First-principles data

- otherwise clean Si(001)-2×1, band of the Ge-H stretch of GeH bonded to three Si (2 modes per cell) at the reacting site before the step H* + H* → H2(g) (at neighbouring atoms of two dimers in one row (Ge-H and Ge-H)), 2.4 nm² cell: r²SCAN+rVV10 average length of the bonds undergoing the stretching vibration 1.538 Å, Cartesian force constant of the bonded pair projected onto the bond axis 15.2 eV/Å²
- SiO<sub>2</sub> (amorphous, surface OH: 4.1 nm⁻²), band of the O-H stretch of OH bonded to Si (2 modes per cell) at the reacting site before the step O-H* + SiMe3Cl → O-SiMe3* + HCl, cell area 1.5 nm²: r²SCAN+rVV10 (remark: one small patch, and a learned potential made the glass) average length of the bonds undergoing the stretching vibration 0.960 Å, Cartesian force constant of the bonded pair projected onto the bond axis 50.7 eV/Å²